Computed values

α-cristobalite SiO2(101) surface with 4.9 single silanol groups per nm², band of the C-C stretch of CH2 bonded to C and N (2 modes per cell) at the reacting site after the step O-H* + SiMe3(NC4H8) → O-SiMe2(NC4H8)* + CH4, in-plane cell area of 1.6 nm² | PBEsol (remark: such values missed their lab check in r2SCAN+rVV10; the product may have lower forms) | harmonic wavenumber (intensity-weighted mean) 958 cm-1
La2Hf2O7 in non-crystalline form, reaction La-O + NH3 → La-NH2 + H-O of one molecule with one La-O bond, at a representative 2.55 Å La–O bond, with the attacked La coordinated by 8 O, and the leaving O by 1 Hf and 3 La at 101°, 111° and 115° to that bond | r2SCAN+rVV10 (remark: barely checked against measurements; a learned potential made the glass; other bonds change too; probably about 0.2 eV too low, to judge by coupled cluster on molecules; the search is unsure in glasses with a metal; the attacked bond doesn't fully break; includes a lasting rearrangement of the glass; a higher saddle may lie on the way) | transition-state energy (relative to the free gas and the empty glass) 1.67 eV
NH3 adsorbed on Mo(321) precovered with 7.2 Cl per nm², 1.11 nm² cell | optB88-vdW//rev-vdW-DF2 (remark: the same calculation in rev-vdW-DF2 missed its lab check on clean surfaces) | adsorption energy (negative if bound) -1.20 eV | change in adsorption energy from the clean surface (positive if weaker) -0.01 eV
aqueous conversion of [Zr(C2H3O2)2(H2O)4]²⁺ (dodecahedral, singlet, ligand bound by 4 carboxyl O) to [Zr(C2H3O2)2(H2O)6]²⁺ (dodecahedral, singlet, ligand bound by 2 carboxyl O), balanced by liquid water; ligand, in any protonation state: acetate | r2SCAN-D4/SMD//B3LYP-D4 with no outer waters (remark: not checked against measurements) | standard Gibbs energy change at 25 °C 18.2 kJ/mol
cubic WN in Pm-3m, Ge_W center | r2SCAN | Bader charge of Ge 1.07 e | magnetic moment of Ge 0 μB | relaxation volume -0.4 Å³ | shortest Ge-N distance 2.11 Å
cubic GaP, K_Ga center | r2SCAN with HSE06 band edges (remark: such peaks were too low in GaN) | emission peak if radiative (hole capture at charge -2) 0.95 eV
5-coordinated surface site of GaF3 (01-12), reaction Ga(CO)2* + 3 F* → Ga vacancy + GaF3(CO)2(g) at a top Ga atom (originally bonded to 5 F), surface area of 2.01 nm² per cell | HSE06-D3(BJ)//r2SCAN+rVV10 (remark: not checked against measurements; a state may be metastable) | desorption energy of the etch product 2.66 eV
gas-phase protolysis Cu(dmap)2 + (CH3)2NNH2 → Cu(CH3N(CH3)NH)(dmap) + Hdmap, Hdmap: 1-dimethylamino-2-propanol, dmap: 1-dimethylamino-2-propoxide | ωB97M-V//ωB97X-D3(BJ) | Eckart tunneling factor at the highest transition state (100 °C) 1 | Eckart tunneling factor at the highest transition state (200 °C) 1 | Eckart tunneling factor at the highest transition state (300 °C) 1 | Eckart tunneling factor at the highest transition state (400 °C) 1
clean GaN(0001) surface with gallium adatoms in a (2×2) arrangement, reaction AsH3(g) → AsH2* + H* (dissociative adsorption; AsH2 goes to the Ga rest atom and H to the Ga adatom) at an adatom and the nearest rest atom (bare Ga and bare Ga), A = 1.05 nm² per surface cell | r2SCAN+rVV10 | length of the new As-Ga bond in the product 2.45 Å | length of the new H-Ga bond in the product 1.82 Å
LiF(100), ligand transfer F* + Sn(CH3)4 → CH3* + SnF(CH3)3, which hands CH3 to a top Li atom (originally bonded to 5 F), 1.18 nm² cell | ωB97M-V//r2SCAN+rVV10 (remark: r2SCAN+rVV10 missed its lab check on barriers; a lower path may exist) | activation barrier (from the adsorbed state) 2.83 eV | transition-state energy (relative to the separated reactants) 2.47 eV | reverse barrier (from the adsorbed products) 0.46 eV | overall barrier (largest rise from any state to a later one, desorption included) 2.84 eV
a-In-Zn-O (cation ratio In:Zn = 1:1), pristine, quenched model 6 | LAK ΔSCF on r2SCAN geometries (remark: such values missed their lab check; a learned potential made the glass) | change in the mean binding-energy difference O 1s less In 3d (relative to crystalline In2O3) -0.08 eV | change in the mean binding-energy difference O 1s less Zn 2p (relative to crystalline ZnO) -0.59 eV
Al-decorated O vacancy (2 adjacent Hf replaced with 2 Al) in the vicinity of the a-HfO2-on-a-InGaZnO4 interface, d_int = 0.0 Å (in a-HfO2, from interface #1) | HSE06 (remark: one site in one model; the defect moves or rebonds away from this site) | net spin moment (charge state +2) 0.00 μB
clean β-Si3N4(0001) slab, Pt atom (in C8H12Pt; bonded to 3 C, and to N of the surface) of reacted Pt(MeCp)Me3 (split into C9H15Pt (on N and Si) and H (on N)), adsorbate coverage of 0.67 per nm² | r2SCAN on r2SCAN+rVV10 geometries (remark: the surface is metastable, as it has a lower form; other products may be lower) | Bader charge of Pt (ground state) 0.53 e | Bader charge of Pt (with the core hole, counting its charge) 0.55 e | adsorbate's gain of Bader electrons with the core hole (which overstates the charge transfer) 0.34
Mo(CO)6 adsorbed on Si(111), with one Cl on each top Si atom, coverage 0.87 per nm², intact | ωB97M-V//r2SCAN+rVV10 (remark: not checked against measurements) | adsorption energy (negative if bound) -0.36 eV
amorphous InGaZnO_x (In/Ga/Zn molar ratio 1/1/2), Zn atom (bonded to 4 O; 3.67 Å from the defect) at interstitial H (charge +1; as a hydroxyl; nearest metals Zn at 2.3 Å, Zn at 2.4 Å, Ga at 2.8 Å, Zn at 3.1 Å and Ga at 3.2 Å) | HSE06 on r2SCAN geometries (remark: such values missed their lab check; a learned potential made the glass) | quadrupole coupling C_Q of ⁶⁷Zn 30.5 MHz
monoclinic ZrO2, (Ca_Zr + C_O) complex, charge -1, spin 1/2, on the O site with 3 Zr at a mean 2.09 Å, about C1 symmetry, nucleus: Zr with 7 O at 2.05 to 2.27 Å, 3.13 Å from the atom with the most spin | PBEsol on HSE06 geometries (remark: the isotropic part lacks core polarization) | axial ⁹¹Zr hyperfine coupling b (A∥ = a + 2b) -2.46 MHz
CO adsorbed on the silicon-terminated (112) face of tetragonal WSi2 already covered with 12.9 oxygen atoms per square nanometer, in-plane cell area 1.24 nm² | r2SCAN+rVV10//rev-vdW-DF2 (remark: the same calculation in rev-vdW-DF2 missed its lab check on clean surfaces; the surface itself rearranges; may include a further rebuilding of the surface) | adsorption energy (negative if bound) -1.34 eV | change in adsorption energy from the clean surface (positive if weaker) -0.51 eV
HfO2 in the monoclinic P21/c phase with cation-site fractions of 12.5% La and 6.25% Si and a compensating O-site vacancy fraction of 3.12%, fully relaxed, single Hf26La4Si2O62 SQS | r2SCAN+rVV10 (remark: a more distorted form of the stress-free monoclinic phase is lower) | mean static permittivity (at fixed strain) 17.9 | lowest principal static permittivity (at fixed strain) 15.9 | middle principal static permittivity (at fixed strain) 17.6 | highest principal static permittivity (at fixed strain) 20.2
pristine (111) facet of Pt, ordered monolayer of the alkyne C10H18 (R-C≡CH → RCC* + ½ H2, R = octyl), 4.28 molecules/nm², 2 per cell | r2SCAN+rVV10 on rev-vdW-DF2 geometries (remark: not checked against measurements) | reaction energy per molecule (from the uncoated surface and the gas, negative if favourable) -2.04 eV | work function of the uncoated surface 5.84 eV
reaction Mn(SiH3)(CO)5(g) → Mn(SiH3)(CO)4(g) + CO(g) | ωB97M-V//ωB97X-D3(BJ) (remark: not checked against measurements) | bond dissociation energy at 0 K 1.74 eV
orthorhombic NiSi in Pnma, randomly distributed substitutional Zr on Si sites, c = 3.1/100 per lattice site, or 6% relative to Si sites only, static ions, directional average | PBEsol + Kubo-Greenwood (remark: many defects may have changed form on relaxing) | residual resistivity 76.9 μΩ cm | residual resistivity per defect concentration 25 μΩ cm per % of sites
gas-phase dissociative electron attachment e⁻ + Se(NH2)(OtBu) → Se(NH2)⁻ + OtBu | B2GP-PLYP-D3(BJ)//ωB97X-D3(BJ) (remark: not checked against measurements) | thermochemical threshold energy at 0 K 1.01 eV
cubic Al3Sc in Pm-3m, randomly distributed substitutional Ge on Al sites, c = 2.9/100 per lattice site, or 4% relative to Al sites only | r2SCAN on PBEsol geometries | density of states at the Fermi level 0.32 states/(eV atom)
H3PO4-mediated Si–O bond hydrolysis in SiH(GeH3)2–OH (SiGe cluster model) in water, 3 additional explicit water molecules, 1 M etchant, associative mechanism | ωB97M-V/SMD//B3LYP-D4 (remark: this method missed its lab check) | electronic energy of the reactant complex relative to the separated reactants -42.9 kJ/mol | electronic energy of the first transition state relative to the separated reactants (Si-O forms and 2 H transfers) 8.5 kJ/mol | electronic energy of the intermediate relative to the separated reactants (adduct) -2.4 kJ/mol | electronic energy of the second transition state relative to the separated reactants (Si-O breaks and H transfer) -0.8 kJ/mol | electronic energy of the product complex relative to the separated reactants -41.7 kJ/mol
gaseous Co(MeCp)(C4H6), name: (butadiene)(methylcyclopentadienyl)cobalt | r2SCAN-D4//ωB97X-D3(BJ) (remark: not checked against measurements; the double hybrid and the other functionals disagree) | vertical ionization energy 6.68 eV | adiabatic ionization energy 6.34 eV
amorphous Al2O3 with 7.2 OH/nm², band of the bend of OH bonded to Al (mixed with the Al-O stretch of O bonded to two Al and Hf; one mode per cell) at the reacting site after the step O-H* + HfCl4 → O-HfCl3* + HCl, in-plane cell area of 1.1 nm² | PBEsol (remark: such values missed their lab check in r2SCAN+rVV10; one small patch, and a learned potential made the glass; other bonds also changed, which the equation doesn't show; the product may have lower forms) | harmonic wavenumber 746 cm-1
tetragonal Ti2CN in I41/amd, vacancy-mediated migration of Fe, atomically ordered alloy, impurity substituting for titanium and paired with a vacant titanium site | optB86b-vdW on r2SCAN geometries (remark: not checked against measurements; activation energies built on it missed their lab check) | migration barrier (in all three dimensions) 3.61 eV | top of the highest hop in which the guest moves (above the lowest guest-vacancy pair) 2.26 eV
single adatom of Zn at a step of type A (square microfacet) on Re(0001) | transition-state theory on r2SCAN+rVV10 (remark: this method missed its lab check on barriers; only a scale, as the barrier is under 3 kT) | rate per path of hopping on the terrace (250 °C) 1.2e+11 s⁻¹ | rate per path of hopping on the terrace (400 °C) 2.3e+11 s⁻¹
Si3N4 on polar-face Al0.25Ga0.75N, N atom (bonded to 2 Si at 1.64 to 1.66 Å with an angle of 152°; 0.0 Å from the defect's centre; 3.5 Å into the amorphous Si3N4 from the interface at the N face (000-1) of Al0.25Ga0.75N) at an N dangling bond (backed by two Si) (charge -1; 3.5 Å into the amorphous Si3N4 from the interface at the N face (000-1) of Al0.25Ga0.75N) in a stack | r2SCAN ΔSCF on HSE06 geometries (remark: atoms' shifts narrowly missed their lab check; one small model of the interface) | core-level N 1s binding-energy shift (relative to the same atom without the defect) -2.58 eV
a 6-atom Pd cluster on Ti(0001), lowest form found, unreacted with the surface | RPBE (remark: the same calculation in r2SCAN+rVV10 missed its lab check; the slab's magnetism may be an artefact) | binding energy per atom against isolated adatoms (positive if bound) 0.06 eV | binding energy per atom against free atoms (positive if bound) 4.29 eV | energy to split into adsorbed clusters of 3 and 3 atoms 0.02 eV
cubic HfC in Fm-3m, Fe_C center, chemical-potential range limited by precipitation of the pure elements or by vacancies forming spontaneously, without other compounds as competing phases | r2SCAN (remark: not checked against measurements) | solution energy (Hf-rich, Fe from bulk Fe) 4.46 eV | solution energy (C-rich, Fe from bulk Fe) 5.91 eV
Al2O3 on InGaZnO4 (both amorphous), O atom (bonded to 1 Zn at 1.94 Å and 3 In at 2.13 to 2.21 Å; 3.2 Å from the defect's centre; 3.0 Å into the amorphous InGaZnO4 from the interface) at an O vacancy with added N (charge -1; 0.1 Å into the amorphous InGaZnO4 from the interface) in a stack | HSE06 (remark: one small model of the interface; includes a wider rearrangement of the stack) | intrinsic-atomic-orbital (IAO) charge of O (ground state) -0.95 e